First-principles data

r2SCAN predicts that Sr2SnO(PO4)2 (C2/c) has a r2SCAN gap without SOC of 4.42 eV. r2SCAN predicts that PuCm<sub>6</sub>O<sub>12</sub> (R-3) has a Pu spin moment magnitude (with SOC) of 2.73 μ_B, a size of the spin moment μ<sub>S</sub> per curium atom with spin-orbit interaction included of 6.03 μ_B and a total m<sub>s</sub> (with SOC) of 42.80 μB per formula unit. r2SCAN predicts that YCdIn (P6<sub>3</sub>mc) has an optical reflectivity R at 450 nm of 47 %, an optical reflectivity R at 550 nm of 50 %, an optical reflectivity R at 633 nm of 55 % and an optical reflectivity R at 650 nm of 57 %. r2SCAN predicts that Ag<sub>3</sub>Ga<sub>7</sub> (C2/m) has a bandwidth of hyperbolic dispersion of 0.00 eV and an absorptive part ε<sub>2</sub> of the interband dielectric function averaged from 800 to 2500 nm of 74. r²SCAN+rVV10 predicts that MnMoSe<sub>4</sub> (P-6m2) has a theoretical hydrostatic deformation potential of the lowest direct gap (dE/d ln V) of 0.54 eV, a logarithmic derivative of the magnetic moment with respect to volume of 0.39 and a bulk modulus under hydrostatic loading of 34.2 GPa. r²SCAN+U shifted to the HSE06 gap predicts that SrFeO<sub>2</sub>I (C2/m) has a n (λ = 589 nm, E at 4° to c) of 1.92, a n(589 nm) at 39° from the b axis of 2.03 and an index of refraction at 39° to the a-axis for a wavelength of 589 nm of 2.05. HSE06 predicts that Ta3SeI3Br4 (P3m1) has a theoretical minimum direct band gap of 1.50 eV, a bandgap calculated with spin–orbit coupling (SOC) of 1.46 eV and a theoretical smallest same-k valence-to-conduction gap with SOC of 1.47 eV. r2SCAN gives ordered Ca<sub>2</sub>Ga<sub>0.5</sub>Al<sub>0.5</sub> (F-43m) an average volume of calcium atoms by Bader partitioning of 19.8 Å3, an average volume of gallium atoms by Bader partitioning of 54.3 Å3 and an average volume of aluminum atoms by Bader partitioning of 44.9 Å3.